Computed values

crystal  theory  length of the first reactant's carbon–hydrogen bond undergoing reaction [Å]  MBO(C–H) for the reacting bond in the first reactant  first reactant's Hirshfeld charge on gallium [e]  Hirshfeld atomic charge of the carbon at the reaction centre in the first reactant [e]
the gas-phase abstraction Ga(CH3)3 + CH3 → Ga(CH2)(CH3)2 + CH4  ωB97X-D3(BJ)  1.10  0.95  0.52  -0.29